According to DFT (r2SCAN), PrSbO4 (P21/c) has a bulk modulus of 88 GPa.

According to DFT (r2SCAN), the W-Mo compound W2Mo9 (C2/m, monoclinic) has a bulk modulus of 282 GPa.

At the DFT (r2SCAN) level, the U-Rh-In compound URhIn5 (P4/mmm, tetragonal) shows a bulk modulus of 83 GPa.

According to DFT (r2SCAN), Al4SnS7 (Pc) has a bulk modulus of 35 GPa.

At the DFT (r2SCAN) level, Pd6SiSb2 (P-62m) shows a bulk modulus of 142 GPa.

According to DFT (r2SCAN), Ti4AuC2S (P-6m2) has a bulk modulus of 177 GPa.

According to DFT (r2SCAN), the manganese nitride Mn4N3 (I4/mmm, tetragonal) has a bulk modulus of 141 GPa.

At the DFT (r2SCAN) level, the Ta-Nb-Ir compound Ta3Nb3Ir2 (R32, rhombohedral) shows a bulk modulus of 247 GPa.

According to DFT (r2SCAN), the La-Cu-Ag compound La4CuAg (P4/mmm, tetragonal) has a bulk modulus of 39 GPa.

According to r2SCAN+rVV10, C10H12I4N2Pb (P21/c, monoclinic) has a bulk modulus of 16 GPa.

According to DFT (r2SCAN), the Nb-V-Ir compound Nb2VIr (Ama2, orthorhombic) has a bulk modulus of 237 GPa.

According to DFT (r2SCAN), the Co-Rh-Zn compound CoRh2Zn (P4/mmm, tetragonal) has a bulk modulus of 207 GPa.